At the optB88-vdW level, Ta2Mo (P4/mmm) shows a near-Fermi-level density of states (DOS, window half-width ≈ 0.4 eV) of 0.971 states/eV per atom.
According to PET-OMAD-S (machine-learned potential), ordered Ga0.75Al0.25P0.25As0.75 (R3m) (biaxially strained by +2.4% in the (11-20) plane) has an atomic volume of 22.9 Å³ per atom.
According to r2SCAN+SOC, Ta2Co (I4/mcm) has a near-Fermi-level density of states (DOS, window half-width ≈ 0.4 eV) of 0.862 states/eV per atom.
At the r2SCAN level, YSbO4 (I41/amd) shows a static dielectric constant κ of 11.6.
According to LDA, BaCdOSe (P63mc) (biaxially strained by +0.75% in the (0001) plane) (remark: without LO-TO splitting) has a highest phonon wavenumber at q = 0 (without LO–TO splitting) of 517 cm-1.
At the AK13 level, Sr2MnSnO6 (I4/m) (biaxially strained by +2.4% in the (001) plane) shows a maximum site-projected spin moment of 2.927 μB.
In experiments on CoNi (Fm-3m), the ordered moment is 1.8 μB (for Co, neutron diffraction). At the optB86b-vdW level, CoNi (R-3m) shows a near-Fermi-level density of states (DOS, window half-width ≈ 0.2 eV) of 1.118 states/eV per atom, a Fermi velocity averaged over the Fermi surface of 3.337 10⁵ m/s, a spin polarization near EF of -72.11 % and a maximum site-projected spin moment of 1.618 μB.
According to PET-MAD-S 1.6 (machine-learned potential), Al4InNPAs3 (Cm) has a frequency of the lowest Γ-point optical mode (negative values denote imaginary frequencies) of 78.29 cm-1.
At the HSE06 level, Zr2SnSe3Te3 (P3m1) shows a calculated band gap Eg of 0.00 eV.
At the PBEsol level, Rh5Cd (P4/mmm) (remark: without LO-TO splitting) shows a highest phonon wavenumber at q = 0 (without LO–TO splitting) of 240 cm-1.
According to MACE-MPA-0 (machine-learned potential), ordered In0.375Ga0.625P0.25As0.75 (R3m) (at 1 GPa) (remark: without LO-TO splitting) has a highest phonon wavenumber at q = 0 (without LO–TO splitting) of 348 cm-1.
According to mBJ, GaAlNP (Pmc21) has a calculated band gap Eg of 1.20 eV.
At the HSE06 level, RuNi3Al4 (P4/mmm) shows an E_form of -0.78 eV atom⁻¹.
According to WC, AgCu (Pm-3m) has an incompressibility of 133 GPa.
According to r2SCAN, Sc2Zr2CoNiZn2 (I4mm) (at 4 GPa) (remark: without LO-TO splitting) has a highest phonon wavenumber at q = 0 (without LO–TO splitting) of 271 cm-1.
At the PBEsol level, Sr3Ca3Pt3AgAu2 (C2) shows an E_form of -0.68 eV atom⁻¹.
According to LDA+SOC, BaRhGeSi2 (I4mm) has an atomic volume of 19.1 Å³ per atom.
According to PBEsol, LuCuO2 (R-3m) has a Hill-averaged shear modulus GH of 37.88 GPa, a VRH-averaged elastic modulus E of 103.9 GPa, an elastic stiffness coefficient c11 of 197.0 GPa, an elastic stiffness coefficient c12 of 68.11 GPa and an elastic stiffness coefficient c13 of 103.1 GPa.
At the PBEsol level, Mg2CdHgZn2Te6 (P2) (-2.4% biaxial strain in the (001) plane) shows an E(ε) − E(0) of 8.731 meV atom⁻¹ and a half-trace of the in-plane stress tensor (compression negative) of -2.112 GPa.
At the r2SCAN level, wurtzite-kesterite Ag2ZnSiS4 shows a static dielectric constant κ of 8.5.
At the r2SCAN level, WRh4 (I4/m) shows a frequency of the lowest Γ-point optical mode (negative values denote imaginary frequencies) of 130.6 cm-1.
At the r2SCAN+D3(BJ) level, ScMo5 (C2/m) (at 3 GPa) shows a near-Fermi-level density of states (DOS, window half-width ≈ 0.2 eV) of 0.633 states/eV per atom.
At the M08-HX level, Sn2OBr2 (C2/m) shows a calculated band gap Eg of 4.98 eV.
At the rigid-ion Morse (force field) level, Ca3ZnO4 (Pm-3m) shows a Hill-averaged shear modulus GH of 70.61 GPa, a VRH-averaged elastic modulus E of 178.3 GPa, a highest zone-center phonon frequency of the computed cell of 576.3 cm-1, a Hill-averaged Poisson ratio of 0.262, a polycrystalline longitudinal elastic wave velocity vl of 7.361 km/s and a transverse sound velocity vt of the polycrystalline aggregate of 4.178 km/s.